| formula | symmetry | case | theory | remark | isotropic hyperfine parameter a(⁶⁹Ga) [MHz] | dipolar hyperfine coupling T(⁶⁹Ga) (A∥ = A_iso + 2T) [MHz] |
|---|---|---|---|---|---|---|
| wurtzite gallium nitride | - | complex formed by a Zn-on-Ga substitution and an In-on-Ga substitution, charge 0, spin 1/2, about Cs symmetry, nucleus: Ga with 4 N at 1.91 to 1.95 Å, 3.8 Å from the atom with the most spin, mean of 2 alike | HSE | the isotropic part lacks core polarization | -29.4 | -0.56 |
| beta-Ga2O3 | C2/m | In on Ga's site next to a vacancy of Ga, charge -1, spin 1, on the Ga site with 4 O at a mean 1.84 Å and the Ga site with 6 O at a mean 2.00 Å, about Cs symmetry, nucleus: Ga with 6 O at 1.92 to 2.10 Å, 8.52 Å from the atom with the most spin, mean of 2 alike | r2SCAN on HSE06 geometries | the isotropic part lacks core polarization; in a test radical the isotropic part was over 25% off the all-electron value | -46.5 | -0.23 |
| ZB gallium arsenide | - | complex formed by Ga on the As site and Ga on the As site, charge -1, spin 1/2, about C1 symmetry, nucleus: Ga with 4 As at 2.44 to 2.46 Å, 6.13 Å from the atom with the most spin | PBEsol on HSE06 geometries | sensitive to the k-mesh; the isotropic part lacks core polarization | 57.0 | 9.75 |